crystal; symmetry; functional; result
Ca2AsBr; C2/c; r²SCAN+rVV10; "average QTAIM charge of Ca 1.46 e; average QTAIM charge of As -2.03 e; average QTAIM charge of Br -0.89 e"
Cs5HgBi2 intermetallic; C2/c; r²SCAN+rVV10; formation enthalpy -0.47 eV per atom
potassium calcium plutonium bromide KCaPu2Br8; P2/m; r²SCAN+U; "average Bader volume per K atom 21.5 Å^3; average Bader volume per Ca atom 14.2 Å^3; average Bader volume per Pu atom 23.9 Å^3; average Bader volume per Br atom 43.2 Å^3"
HfIrGa2 intermetallic; Cmcm; r2SCAN meta-GGA; mean atomic volume 16.4 A^3/atom
Ag2MnSb2S6; C2/m; r2SCAN meta-GGA; bulk elastic modulus 57 GPa
aluminum vanadium oxide Al4VO7; Cmcm; r²SCAN+U; "stiffness matrix element C44 52.9 GPa; stiffness matrix element C55 69.9 GPa; stiffness matrix element C66 49.2 GPa"
Mn2OF2; C2/c; r²SCAN+U; "3d orbital population per Mn atom (occupied states) 5.2; Mn 3d-band center vs. VBM (occupied states) -2.51 eV; 2p orbital population per O atom (occupied states) 5.3; O 2p-band center vs. VBM (occupied states) -3.15 eV; 2p orbital population per F atom (occupied states) 5.7; F 2p-band center vs. VBM (occupied states) -5.62 eV"
C15H8BrCl2FO; Pc; r²SCAN+rVV10; formation enthalpy -0.10 eV per atom
thallium nickel aluminum fluoride TlNiAlF6; P312; r²SCAN+U; "ΔE_hull 37 meV atom⁻¹; theoretical density 4.85 g/cm3; E_form (SOC) -2.902 eV per atom"
NaCuGa2Se4; I-4; r2SCAN meta-GGA; "abs(CQ) for Cu 16.2 MHz; maximum copper nuclear quadrupole resonance (NQR) frequency 8.11 MHz; selenium electric field gradient (Vzz) -27.0 ×10²¹ V/m²; ηQ(Se) 0.54"
LaPdAuSn intermetallic; P-3m1; r2SCAN meta-GGA; "color coordinate L* 71; a* coordinate in CIELAB color space -2; b* -2; CIE 1976 a,b chroma 2"
MgSnAsP; Cc; r²SCAN+rVV10; "As 4p-band center vs. VBM (occupied states) -1.98 eV; 3p orbital population per P atom (occupied states) 4.2; P 3p-band center vs. VBM (occupied states) -2.21 eV"